Formula  Method  Remark  Result
BCN glass (atomic ratio B:C:N = 55:28:17, density 2.530 g/cm³)  r2SCAN+rVV10  a learned potential made the glass; this method failed its lab check; its conductivities tend to be low  κ$_{AF}$ at 600 K 2.71 W m-1 K-1
Si–Ca–O–N glass (29.3 at.% Si, 13.2 at.% Ca, 28.7 at.% O and 28.7 at.% N)  r2SCAN+rVV10  a learned potential made the glass; this method failed its lab check; its conductivities tend to be low  κ$_{AF}$ at 100 K 0.442 W m-1 K-1; κ$_{AF}$ at 150 K 0.643 W m-1 K-1; κ$_{AF}$ at 200 K 0.786 W m-1 K-1; κ$_{AF}$ at 250 K 0.890 W m-1 K-1; κ$_{AF}$ at 400 K 1.07 W m-1 K-1; κ$_{AF}$ at 500 K 1.13 W m-1 K-1
Bi–Al–W–Te–O glass (13.9 at.% Bi, 7.5 at.% Al, 3.6 at.% W, 10.7 at.% Te and 64.3 at.% O)  r2SCAN+rVV10  a learned potential made the glass; this method failed its lab check; its conductivities tend to be low  κ$_{AF}$ at 100 K 0.269 W m-1 K-1; κ$_{AF}$ at 150 K 0.348 W m-1 K-1; κ$_{AF}$ at 200 K 0.402 W m-1 K-1; κ$_{AF}$ at 250 K 0.442 W m-1 K-1; κ$_{AF}$ at 400 K 0.506 W m-1 K-1; κ$_{AF}$ at 500 K 0.526 W m-1 K-1
amorphous C51Si31N18 at 2.903 g/cm³  r2SCAN+rVV10  a learned potential made the glass; this method failed its lab check; its conductivities tend to be low  κ$_{AF}$ at 100 K 0.497 W m-1 K-1; κ$_{AF}$ at 150 K 0.827 W m-1 K-1; κ$_{AF}$ at 200 K 1.08 W m-1 K-1; κ$_{AF}$ at 250 K 1.27 W m-1 K-1; κ$_{AF}$ at 400 K 1.58 W m-1 K-1; κ$_{AF}$ at 500 K 1.69 W m-1 K-1
Sn–In–Si–W–O glass (18.9 at.% Sn, 8.1 at.% In, 4.1 at.% Si, 2.7 at.% W and 66.2 at.% O)  r2SCAN+rVV10  a learned potential made the glass; this method failed its lab check; its conductivities tend to be low  κ$_{AF}$ at 100 K 0.383 W m-1 K-1; κ$_{AF}$ at 150 K 0.500 W m-1 K-1; κ$_{AF}$ at 200 K 0.580 W m-1 K-1; κ$_{AF}$ at 250 K 0.634 W m-1 K-1; κ$_{AF}$ at 400 K 0.721 W m-1 K-1; κ$_{AF}$ at 500 K 0.747 W m-1 K-1
Zr–Hf–Ti–Lu–O glass (15.7 at.% Zr, 8.2 at.% Hf, 5.5 at.% Ti, 4.8 at.% Lu and 65.9 at.% O)  r2SCAN+rVV10  a learned potential made the glass; this method failed its lab check; its conductivities tend to be low  κ$_{AF}$ at 600 K 1.06 W m-1 K-1
Al–P–O glass (29.2 at.% Al, 7.7 at.% P and 63.1 at.% O)  r2SCAN+rVV10  a learned potential made the glass; this method failed its lab check; its conductivities tend to be low  κ$_{AF}$ at 600 K 1.37 W m-1 K-1
amorphous La51Ti49 oxide  r2SCAN+rVV10  a learned potential made the glass; this method failed its lab check; its conductivities tend to be low  κ$_{AF}$ at 100 K 0.405 W m-1 K-1; κ$_{AF}$ at 150 K 0.554 W m-1 K-1; κ$_{AF}$ at 200 K 0.662 W m-1 K-1; κ$_{AF}$ at 250 K 0.740 W m-1 K-1; κ$_{AF}$ at 400 K 0.865 W m-1 K-1; κ$_{AF}$ at 500 K 0.903 W m-1 K-1
amorphous B46H27N27 at 2.363 g/cm³  r2SCAN+rVV10  a learned potential made the glass; the glass is under strong stress; this method failed its lab check; its conductivities tend to be low  κ$_{AF}$ at 100 K 0.417 W m-1 K-1; κ$_{AF}$ at 150 K 0.722 W m-1 K-1; κ$_{AF}$ at 200 K 1.00 W m-1 K-1; κ$_{AF}$ at 250 K 1.24 W m-1 K-1; κ$_{AF}$ at 400 K 1.74 W m-1 K-1; κ$_{AF}$ at 500 K 1.94 W m-1 K-1
amorphous Si90Ge10 oxide  r2SCAN+rVV10  a learned potential made the glass; this method failed its lab check; its conductivities tend to be low  κ$_{AF}$ at 600 K 1.04 W m-1 K-1
Hf–La–O–N glass (21.6 at.% Hf, 17 at.% La, 46.6 at.% O and 14.7 at.% N)  r2SCAN+rVV10  a learned potential made the glass; this method failed its lab check; its conductivities tend to be low  κ$_{AF}$ at 100 K 0.408 W m-1 K-1; κ$_{AF}$ at 150 K 0.542 W m-1 K-1; κ$_{AF}$ at 200 K 0.637 W m-1 K-1; κ$_{AF}$ at 250 K 0.703 W m-1 K-1; κ$_{AF}$ at 400 K 0.804 W m-1 K-1; κ$_{AF}$ at 500 K 0.834 W m-1 K-1
Hf–Al–O glass (28.5 at.% Hf, 5.8 at.% Al and 65.7 at.% O)  r2SCAN+rVV10  a learned potential made the glass; this method failed its lab check; its conductivities tend to be low  κ$_{AF}$ at 600 K 1.04 W m-1 K-1
Al–Ba–Hf–Sr–O glass (22.1 at.% Al, 9.2 at.% Ba, 5.4 at.% Hf, 5 at.% Sr and 58.2 at.% O)  r2SCAN+rVV10  a learned potential made the glass; this method failed its lab check; its conductivities tend to be low  κ$_{AF}$ at 600 K 0.763 W m-1 K-1
amorphous C59H41 at 1.643 g/cm³  r2SCAN+rVV10  a learned potential made the glass; this method failed its lab check; its conductivities tend to be low  κ$_{AF}$ at 600 K 1.22 W m-1 K-1
Nb–Ti–La–O glass (16.2 at.% Nb, 8.6 at.% Ti, 7 at.% La and 68.2 at.% O)  r2SCAN+rVV10  a learned potential made the glass; this method failed its lab check; its conductivities tend to be low  κ$_{AF}$ at 100 K 0.407 W m-1 K-1; κ$_{AF}$ at 150 K 0.560 W m-1 K-1; κ$_{AF}$ at 200 K 0.670 W m-1 K-1; κ$_{AF}$ at 250 K 0.749 W m-1 K-1; κ$_{AF}$ at 400 K 0.882 W m-1 K-1; κ$_{AF}$ at 500 K 0.925 W m-1 K-1
amorphous Si71K29 oxide  r2SCAN+rVV10  a learned potential made the glass; this method failed its lab check; its conductivities tend to be low  κ$_{AF}$ at 100 K 0.353 W m-1 K-1; κ$_{AF}$ at 150 K 0.462 W m-1 K-1; κ$_{AF}$ at 200 K 0.538 W m-1 K-1; κ$_{AF}$ at 250 K 0.595 W m-1 K-1; κ$_{AF}$ at 400 K 0.700 W m-1 K-1; κ$_{AF}$ at 500 K 0.739 W m-1 K-1